Calculated properties

Compound & Symmetry & Method & Remark & Result \\
\hline
Ba$_{2}$HfZrO$_{6}$ (barium hafnium zirconium oxide) & Fm$\bar{3}$m, no. 225 & r2SCAN meta-GGA & - & highest polar longitudinal frequency 686 cm-1 \\
Ba(AsF$_{6}$)$_{2}$ & Pm$\bar{3}$m, no. 221 & r2SCAN meta-GGA & has imaginary modes & most imaginary phonon frequency -82 cm-1; highest phonon frequency 773 cm-1 \\